DFT results

Task: estimate the AM05 result for TaVCSi [P-3m1].
Answer: density of states within about 0.4 eV of the Fermi energy 0.450 states/eV per atom

Q: What does TM give for Hf2Se3 [R-3]?
A: The density of states within about 0.4 eV of the Fermi energy is 0.423 states/eV per atom.